First-principles data

In3P2Sb (Cmc2_1) by r2SCAN meta-GGA -> formation energy -0.29 eV/atom
Au6Rb4Cs2SbAs3 (Pm) by DFT-LDA (remark: doubtful: it includes the strain energy of another functional's geometry) -> formation energy -0.49 eV/atom
Tl4Cr2F2I3Cl3 (C2) by r2SCAN meta-GGA -> formation energy -1.39 eV/atom
TaKCsBr4I2 (I-4m2) by TM -> formation energy -1.38 eV/atom
Cu2Ni5 (C2/m) by PET-OMat-S (machine-learned potential) -> formation energy 0.02 eV/atom
smirnite (Bi2TeO5) by HSE06+D3(BJ) -> formation energy -1.17 eV/atom
Ni2PdCo2 (I4/mmm) by r2SCAN meta-GGA -> formation energy 0.04 eV/atom
SnTiSrBaO6 (F-43m) by GGA-PBEsol -> formation energy -2.77 eV/atom